crystal, symmetry, method, remark, result
Zr9Pd11, I4/m, r²SCAN, -, (ρλ)_max (worst transport axis) 23.1 ×10⁻¹⁶ Ω m²
C26H34N8NiO6S2, P-1, r2SCAN+rVV10 shifted to the HSE06 gap, -, refractive index at 589 nm in a direction 45° from the a axis 1.58; refractive index at 589 nm in another direction 45° from the a axis 1.81; refractive index n for 589 nm light polarised at 30° to the c axis 2.27
Hf3Mo3As2P, P-62m, r²SCAN, "metallic, and in good metals electrons carry most of the heat", bulk modulus divided by modulus of rigidity 1.74; longitudinal acoustic velocity 5.60 km s⁻¹; shear wave velocity 3.19 km s⁻¹; mean sound speed 3.55 km s⁻¹; TD 416 K; minimum phonon thermal conductivity 1.0 W/(m K)
Zr3RuZn2, P4/mmm, r²SCAN, -, ΔHf -0.44 eV atom⁻¹